Formula, Space group, System, Theory, Result, measured
Ta2VMo, #225, -, GW (G0W0@PBEsol), electronic density of states near the Fermi level (within about 0.2 eV) 1.235 states/eV per atom; mean Fermi velocity ⟨v_F⟩ 5.015 10⁵ m/s, -
CaCuP, P63/mmc, -, DFT-PBEsol, volume 17.9 Å3/atom, -
ScRhZn4, #216, +1.2% [001] uniaxial strain, DFT-PBEsol, calculated E_g 0.40 eV, -
Ca2AsPS6, R3, -0.5% biaxial strain in the (0001) plane, DFT (LDA), total energy per atom referenced to zero strain 0.345 meV atom⁻¹; mean in-plane stress σ_∥ (positive = tensile) -0.501 GPa, -
TaNiCu4, #216, -, PBEsol+SOC, electronic density of states near the Fermi level (within about 0.4 eV) 0.492 states/eV per atom, -
ordered AlP0.875As0.125, #156, -, hybrid DFT (HSE06), calculated E_g 2.37 eV, -
GaAl2B2As5, #160, -, MACE-MPA-0 (machine-learned potential), elastic stiffness coefficient c44 29.07 GPa; Poisson's ratio (Voigt–Reuss–Hill average) 0.307; empirically estimated Vickers hardness 4.874 GPa; longitudinal wave velocity of the polycrystalline aggregate 5.164 km s⁻¹; polycrystalline transverse sound velocity 2.725 km s⁻¹; Debye temperature from elastic constants 334.9 K, -
Be3HgS3Se, #156, -, SevenNet-0+D3(BJ) (machine-learned potential), modulus of rigidity (Hill average) 29.29 GPa; Young's modulus (Voigt–Reuss–Hill average) 76.76 GPa; elastic stiffness coefficient c11 101.1 GPa; elastic stiffness coefficient c12 42.47 GPa; elastic stiffness coefficient c13 42.72 GPa; elastic stiffness coefficient c33 161.8 GPa, -
PtZn2Ga, #123, -, DFT-PBEsol, bulk modulus 132 GPa, -
TaTiMoS6, #156, -, rVV10, electronic density of states near the Fermi level (within about 0.2 eV) 0.465 states/eV per atom; modulus of rigidity (Hill average) 28.19 GPa; Young's modulus (Voigt–Reuss–Hill average) 71.80 GPa; elastic stiffness coefficient c11 178.3 GPa; elastic stiffness coefficient c12 59.40 GPa; elastic stiffness coefficient c13 12.42 GPa, -
CaBi, #194, -, DFT (r2SCAN), calculated E_g 0.00 eV, -
chalcopyrite-type ZnSnP2, -, -1.5% [110] uniaxial strain, hybrid DFT (HSE06), calculated E_g 1.64 eV, unstrained ZnSnP2 (I-42d): band gap = 1.45 eV (298 K)
V2MnIr3, P4/mmm, -, DFT-PBEsol, total magnetic moment per atom 0.45 μB/atom, -
KIrS2, #164, -, hybrid DFT (HSE06), calculated smallest direct gap 2.563 eV; directionally averaged hole effective mass (harmonic mean) 0.944 m₀, -
AgCu2Bi, #59, -, PET-OMat-S (machine-learned potential), modulus of rigidity (Hill average) 15.09 GPa; Young's modulus (Voigt–Reuss–Hill average) 42.44 GPa; Poisson's ratio (Voigt–Reuss–Hill average) 0.406; longitudinal wave velocity of the polycrystalline aggregate 3.066 km s⁻¹; polycrystalline transverse sound velocity 1.220 km s⁻¹; Debye temperature from elastic constants 156.5 K, -
BaSrSnO4, #63, -, DFT-PBEsol, electron effective mass m* 0.36 m₀, -